First-principles data

When the Wulff shape of β (C2/m) Ga2O3 (with water at a chemical potential of -1.0 eV from a free molecule's energy at 0 K, built from the faces (-201), (001), (010), (100)) is calculated with r²SCAN+rVV10 (remark: not checked against measurements), the (100) surface area fraction is 23 %, the (001) surface area fraction is 29 %, the (-201) surface area fraction is 20 % and the (010) surface area fraction is 28 %.
We ran DD-PBE0 on HSE06 geometries on sulfur on a lattice site in diamond (C) (charge -1, spin 1/2, about C2v symmetry, nucleus: C with 4 C at 1.53 to 1.58 Å, 2.67 Å from the atom with the most spin, mean of 2 alike) (remark: probably depends on the cell's size) and found that its A_iso(¹³C) is 73.0 MHz, its axial component b of the carbon-13 hyperfine tensor (A∥ = a + 2b) is 0.55 MHz and its Voronoi spin population of the atom is 0.015 electrons.
When an F atom (bonded to Cl; F-Cl 1.66 Å) of intact adsorbed ClF3 on fluorinated (001)-oriented m-HfO2 slab with 7.6 bridge-bonded F atoms per nm² (adsorbate coverage of 0.95 per nm²) is calculated with r²SCAN ΔSCF on r²SCAN+rVV10 geometries (remark: not checked against measurements; one of several forms of this termination; the surface is metastable, as it has a lower form; at best metastable, as a reacted form is lower; less sure, as electrons probably drifted into a level that the hole pulls down), the ΔBE(F 1s) vs. F bonded to Cl at 1.71 Å in ClF3(g) is 0.45 eV and the final-state (screening) part of the F 1s shift (relative to F bonded to Cl in gaseous ClF3, 1.71 Å from its heavy neighbour) is -1.50 eV.
When an O atom (neighbours Zn at 2.00 Å (which has 4 O), In at 2.09 Å (5 O), In at 2.21 Å (6 O), Zn at 2.33 Å (5 O)) in amorphous In-Zn oxide (In:Zn = 1:2) (defect-free, quenched sample 1, 1 eV broadening, energy scale calibrated to ZnO's measured peak) is calculated with r²SCAN with a full core hole (remark: such values missed their lab check; a learned potential made the glass), the O K-edge absorption onset at a cross section of 0.25 Mb is 531.35 eV, the normalized first moment of the O K-edge XAS spectrum over 528–548 eV is 538.34 eV, the position of the 1st of 4 absorption peaks at the O K edge is 533.2 eV, the energy position of oxygen K-edge XANES peak 2 of 4 is 537.5 eV, the photon energy at the 3rd of 4 O K-edge absorption maxima is 539.9 eV and the O K-edge XAS peak position (4th of 4 peaks) is 545.9 eV.
We ran r²SCAN with a full core hole on an O atom (neighbours In at 2.06 Å (which has 5 O), In at 2.09 Å (6 O), In at 2.09 Å (6 O); 2.95 Å from the defect) at an O vacancy (charge 0; the missing O was bonded to 4 In; nearest metals In at 1.7 Å, In at 2.0 Å, In at 2.5 Å, In at 2.9 Å and Zn at 3.7 Å) in amorphous InGaZnO_x (In/Ga/Zn molar ratio 10/1/1) (remark: such values missed their lab check; a learned potential made the glass) and found that its O K-edge XANES onset shift (same atom, with defect minus without) is -0.31 eV and its change in oxygen K-edge X-ray absorption centroid energy from that of the same atom without the defect is -0.07 eV.
When an ordered monolayer of the phosphonic acid C10H6F17O3P (R-PO(OH)2 → RPO3H* + ½ H2, R = 1H,1H,2H,2H-perfluorodecyl) on bare Ni(111) (2.4 molecules per nm², 1 per cell) is calculated with BEEF-vdW on rev-vdW-DF2 geometries (remark: this kind of calculation missed its lab check; such changes were mostly too negative), the work function change upon coating is 0.32 eV.
When C at an interstitial site near the interface between (0001)-oriented 4H-SiC and its Al2O3 overlayer (0.5 Å into the amorphous Al2O3 from interface 2, the C face, (000-1), of 4H-SiC against Al2O3, bonded to 1 C + 3 Si at charge +2, bonded to 2 Al + 1 C + 1 Si at charge -4) is calculated with TASK (remark: one site in one model; includes a wider rearrangement of the stack; involves a charge that breaks a bond of the interface's own; the defect moves or rebonds away from this site; not converged with the cell's size; the same calculation in HSE06 missed its lab check), the E_t − E_v (-3/-4), 4H-SiC is 2.53 eV.
When the reaction W-O + NH3 → W-NH2 + H-O of one molecule with one W-O bond in WO3 in the amorphous state (attack on W bonded to 6 O, cleaving one 1.83 Å bond to O that bridges 2 W at 112°, site chosen for low product energy) is calculated with rev-vdW-DF2 on r²SCAN+rVV10 geometries (remark: barely checked against measurements; a learned potential made the glass; other bonds change too; its cells are open ones, with large voids; probably about 0.2 eV too low, to judge by coupled cluster on molecules; the search is unsure in glasses with a metal; the attacked bond doesn't fully break), the TS energy (relative to the isolated molecule and bare glass) is 0.00 eV and the barrier height from the molecule's lowest-energy configuration adjacent to the bond is 1.41 eV.
When the recoil ejection of GeF from the surface of (100) germanium substrate, originally bare with buckled dimers in a p(2×2) pattern, that has taken up 9.4 × 10¹⁴ F atoms cm⁻² (GeF given a 5.927 eV kick as a whole normal to and out of the surface, 2 Ge-Ge and 2 Ge-F bonds to the surface, Ge lying 1.73 Å below the top atom, 1.28 nm² lateral cell, 0 K, one MD run) is calculated with r²SCAN molecular dynamics, the instantaneous restoring force experienced by the GeF moiety at time 150.38 fs is 0.50 eV/Å, the instantaneous restoring force experienced by the GeF moiety at time 179.8 fs is 0.32 eV/Å and the instantaneous restoring force experienced by the GeF moiety at time 212.49 fs is 0.32 eV/Å.
We ran r²SCAN-D4/SMD//B3LYP-D4 with no outer waters on the aqueous equilibrium [Fe(NH2OH)(H2O)5]²⁺ + NH2OH ⇌ [Fe(NH2OH)2(H2O)4]²⁺ + H2O (ligand, in any protonation state: hydroxylamine) (remark: the same calculation in ωB97M-V/SMD missed its lab check; the method's mean absolute error on like measurements is 10.1 log units) and found that its log K for binding at 25 °C is 3.4.
When Be migration by the vacancy mechanism in Ti (P63/mmc) (on Ti's site, paired with a vacancy of Ti) is calculated with r²SCAN, the magnetic moment of Be in the lowest-energy state is 0.02 μ_B, the ΔV_rel (ground state) is -14.0 Å3 and the closest Be-Ti contact in the lowest-energy structure is 2.72 Å.
We ran r²SCAN+rVV10 on lone Ca adatom on a suspended h-BN sheet, one layer thick, with a tetravacancy of one N and its three neighbours, its 6 edge atoms each saturated with one H (remark: this method missed its lab check) and found that its adsorption energy at the most stable site, relative to the isolated atom (positive = bound) is 0.33 eV, its transition-state energy for penetration relative to the free atom is 0.79 eV, its most favourable site energy per Ca atom relative to bulk Ca is 1.91 eV, its energy change on moving one Ca atom from the bulk to the transition state for crossing the sheet is 3.02 eV, its ΔE_min (ref. adatom on pristine sheet) is -0.13 eV and its relative energy of the pass-through transition state (zero: adatom on pristine sheet) is 0.98 eV.
We ran HSE06 on a Si dangling bond (backed by two O and one Si) with added OH near the interface of SiO2 on Si(111) (at a depth of 1.4 Å in amorphous SiO2 from interface 1) (remark: one site in one model; the site was built around H, so may be tight; a lower structure may be missing; not checked against measurements) and found that its E_bind (>0 = bound) relative to free OH•, charge 0 before and after is 5.68 eV, its E_b (positive = bound) vs. free OH radical, E_F = E_VBM of Si is 5.04 eV, its E_b relative to an isolated OH radical (positive if bound), E_F at midgap of Si is 5.60 eV and its OH binding energy vs. the free radical, positive when bound, E_F at the Si CBM is 5.68 eV.
When the etch step (*O)2SiF2 + HF(g) + NH3(g) → (*O)SiF3 + *OH + NH3(g) (HF breaking the Si-O back bond, with NH3 as the proton's relay; once the site has reacted with 1 HF) on amorphous SiO2 with 1.4 free OH per nm² (at the Si that starts bonded to F at 1.58, F at 1.58, O at 1.59 and O at 1.61 Å, whose 1.59 Å bond breaks, 1.45 nm² cell) is calculated with r²SCAN+rVV10 (remark: not checked against measurements; one patch of a glass that a learned potential made; one site of one small amorphous model; the surface is metastable, as it has a lower form), the pre-reaction coadsorption energy of the two molecules (negative values indicate binding) is -1.35 eV.
We ran PBEsol on rescaled r²SCAN geometries on an added chlorine atom in amorphous W2N (in one cell, at the highest saddle of the easiest endless path, with nearby atoms W 2.38, W 2.39, W 2.46, N 2.54, N 2.58, N 2.63, W 2.84, W 2.89, W 2.97 Å away, without zero-point energy) (remark: not checked against measurements; a cell of the glass isn't fully settled; the settled glass's own saddles weren't calculated, which makes the barrier unsure; an unconverged hop may be higher; for H in metallic glasses such barriers are mostly above the measured ones; a learned potential made the glass) and found that its activation energy of permeability (per atom, from Cl2 gas) is 3.48 eV.
When H_i near the interfaces of the Hf0.5Zr0.5O2/SiO2/Si(001) stack (interface 2 (first one between SiO2 and Hf0.5Zr0.5O2), 0.6 Å into a-SiO2, bonded to 1 O (charge +1) or 1 Hf (charge -1)) is calculated with r²SCAN (remark: one site in one model; its depth differs with its charge; the same calculation in HSE06 missed its lab check), the +1/-1 CTL with respect to the VBM of Si is 0.15 eV.
When Cl on O's site next to a vacancy of O in monoclinic ZrO2 (P21/c) (charge +2, spin 1/2, on the O site with 3 Zr at a mean 2.09 Å and the O site with 3 Zr at a mean 2.09 Å, about C1 symmetry, nucleus: Zr with 6 O at 2.05 to 2.27 Å, with the most spin) is calculated with DD-PBE0 on HSE06 geometries, the Voronoi spin population of the atom is 0.239 electrons.
We ran r²SCAN on a zinc vacancy defect in ZnTe (#216) (total magnetic moment 0 μB for q = 0 and 1 μB for q = -1) (remark: the spin is unsure; one charge would lose its carrier to a band; from an extrapolated curve; such values missed their lab check) and found that its relaxation energy in charge state 0, from the equilibrium geometry of charge state -1 is 0.59 eV.
We ran HSE06 on P on C's site next to interstitial C in 4H-SiC (P63mc) (on the hexagonal site of C, net spin 0 μB at charge +3 and 1 μB at charge +2, in a metastable form at charge +2) (remark: it has rearranged away from the named sites; the pair isn't bound at some charges; such values missed their lab check) and found that its full width at half maximum of the emission band at 0 K for electron capture at charge +3 is 0.36 eV and its spectral width of the emission at T = 0 K (h⁺ capture, initial q = +2) is 0.52 eV.
When the reaction AlH(CH3)2* → Al(CH3)2* + H* on Al-terminated γ-TiAl(110) precovered with 17.5 F per nm² (surface cell area 1.37 nm²) is calculated with rev-vdW-DF2 (remark: this method missed its lab check on clean surfaces' barriers; the surface itself rearranges; an adsorbed state may be short-lived; it may split as it lands; the layer has a lower arrangement that the search missed; the barrier may be too high, as the path starts above the reactants' lowest state; the layer rearranges into a higher form than its reference, and a lower one may exist; the search may have missed a lower arrangement of the layer; may include a further rebuilding of the surface), the transition-state energy relative to the adsorbed reactant is 1.10 eV.
When the scandium–tungsten complex (Sc_Hf–W_Hf) in HfZrO4 (#7) (polar orthorhombic phase, Hf and Zr in alternate (001) planes, charge +1, atom: Sc with 7 O at 2.05 to 2.38 Å, part of the defect) is calculated with HSE06 ΔSCF on r²SCAN geometries (remark: such values missed their lab check, which had only other elements), the Sc 2p core-level binding energy shift relative to substitutional Sc on the Hf site in charge state -1 is 0.39 eV.
When substitutional zinc on the magnesium site in MgO (#225) (charge +1, spin 1/2, about D2h symmetry) is calculated with PBEsol on HSE06 geometries (remark: not a gapped ground state in this method), the total spin population on the Mg atoms is 0.00 electrons, the total spin population on the O atoms is 0.89 electrons and the total spin population on the Zn atoms is 0.11 electrons.
When As on Ge's site next to Sb on Ge's site in rutile GeO2 (P42/mnm) (in its lowest form at each charge) is calculated with r²SCAN (remark: the pair may not be bound; not checked against measurements), the min eig(P_ij), elastic dipole tensor, q = +2, E_F − E_VBM = 0 (positive for expansion) is 7.4 eV, the P_2 (principal elastic dipole components ordered P_1 ≤ P_2 ≤ P_3, positive = expansive), q = +2, E_F = E_VBM is 12.5 eV and the largest eigenvalue of the defect force-dipole tensor at charge +2, with the Fermi level at the valence band edge (positive when the defect expands the lattice) is 12.6 eV.
We ran HISS on N_O defect near the interface between amorphous HfO2 and the amorphous InGaZn4O7 beneath it (site in the amorphous InGaZn4O7 film, 4.0 Å off interface 2, bonds to 1 gallium and 2 zinc) (remark: one site in one model; includes a wider rearrangement of the stack; not converged with the cell's size; an unsure charge correction; the same calculation in HSE06 missed its lab check) and found that its effective correlation energy U_eff at charge state +4 is -0.07 eV.
When the reaction Rh(C2H4)2(Cp)* → Rh(C2H4)(Cp)* + C2H4* on Rh(211) precovered with 1.7 (Cp) per nm² (surface cell area 1.78 nm²) is calculated with r²SCAN+rVV10//rev-vdW-DF2 (remark: the same calculation in rev-vdW-DF2 missed its lab check on clean surfaces' barriers; the layer rearranges into a higher form than its reference, and a lower one may exist; the search may have missed a lower arrangement of the layer; the slab's lower magnetic state isn't used), the saddle-point energy with respect to the gaseous reactant is -3.27 eV.
We ran PBEsol on randomly placed Co atoms on Cu sites in Cu (Fm-3m) (12.0 per 100 lattice sites, begun with parallel moments) (remark: from only two cells) and found that its minimum Co–Co nearest-neighbor distance is 2.34 Å, its shortest Co–Cu distance is 2.44 Å and its minimum Cu–Cu nearest-neighbor distance is 2.47 Å.
We ran HSE06 on substitutional germanium on the tellurium site in Mg3CdTe4 (#215) (chemically ordered alloy) and found that its E_ZPL (hole capture, initial charge -1) is 1.47 eV, its lattice relaxation energy for hole capture by the -1 charge state is 0.51 eV, its avg. phonon energy (h⁺ capture at q = -1) is 24 meV, its lower bound on the HR factor for hole capture at charge -1 is 21.2, its classical activation barrier to radiationless hole capture at a centre of charge -1 is 0.45 eV and its PL band maximum ħω_max for radiative capture of a VBM hole in charge state -1 is 0.96 eV.
We ran B3LYP-D4/C-PCM on the aqueous cleavage of the Si-N bond of SiF3-N(CH3)2 (a cluster model of SiCN) by water (helped by H3PO4) (3 further explicit waters, etchant at 1 mol/L, associative path) (remark: this method missed its lab check; rough, as its top isn't a saddle; ωB97M-V's Si-N barriers are far below those from measured etch rates) and found that its free energy difference at 25 °C between the two points that fix the ωB97M-V barrier (upper minus lower) is 70.4 kJ mol⁻¹.
When an O atom (bonded to 2 Ga and 1 Zn; 2.94 Å from the defect) at an O vacancy holding one H (charge -1; as H on metal; the missing O was bonded to 3 Ga; nearest metals Ga at 1.8 Å, Ga at 1.8 Å, Ga at 1.9 Å, Zn at 3.6 Å and Ga at 3.6 Å) in a-GaZnO (Ga:Zn = 5:1) is calculated with HSE06 on r²SCAN geometries (remark: such values missed their lab check; a learned potential made the glass; metals trap two of the electrons), the electric quadrupole coupling constant C_Q of the O-17 nucleus is 5.80 MHz.
When a Zn atom (bonded to 4 O; 2.67 Å from the defect) at an O vacancy (charge +2; the missing O was bonded to 1 In, 1 Ga and 2 Zn; nearest metals Zn at 1.9 Å, Ga at 2.2 Å, In at 2.6 Å, Zn at 2.7 Å and Zn at 3.0 Å) in a-InGaZnO4 at a low density of 4.75 g/cm³ is calculated with r²SCAN (remark: such values missed their lab check; a learned potential made the glass; includes a lasting rearrangement of the glass), the C_Q(⁶⁷Zn) is -31.4 MHz and the EFG asymmetry parameter η is 0.59.
We ran r²SCAN on an O vacancy near the amorphous SiO2/β-Ga2O3(-201) interface (5.8 Å into the amorphous SiO2 from interface 2, at a site bonded to 2 Si, Fermi level at the VBM of β-Ga2O3, against O2 molecules) (remark: one site in one model; not converged with the cell's size; not checked against measurements) and found that its defect formation energy in charge state +2 is 2.44 eV and its defect formation energy in charge state +1 is 5.03 eV.
When acetic acid adsorbed on GaN(0001), with three Cl for every four top Ga atoms (intact molecule, surface coverage 0.95 nm^-2) is calculated with ωB97M-V//r²SCAN+rVV10 (remark: not checked against measurements; the slab has an unscreened polarization field; a bond of the surface opens), the E_slab+ads − E_slab − E_ads,free is -0.91 eV.